formula & case & theory & remark & alloy formation energy referenced to the corresponding NbWS$_{2}$Se$_{2}$ and NbWS$_{2}$Te$_{2}$ sheets [meV per atom] \\
\hline
NbWS$_{2}$TeSe & ultrathin sheet & PBE & doubtful: it includes the strain energy of another functional's geometry & -2.590 \\